First-principles data

Formula	Space group	Functional	D(E) averaged from about 0.2 eV below to about 0.2 eV above EF [states/eV per atom]
cubic ScRh2In	Fm-3m	HSE06 hybrid DFT	0.134